At the LDA level, CuNi$_{3}$ (Cmmm) shows a density of states within about 0.2 eV of the Fermi energy of 1.432 states/eV per atom, an avg. Fermi velocity v$_{F}$ of 2.145 10⁵ m/s, a DOS spin polarization near E$_{F}$ of -56.14 % and a largest local spin magnetic moment μ$_{spin}$ of 0.443 μ_B.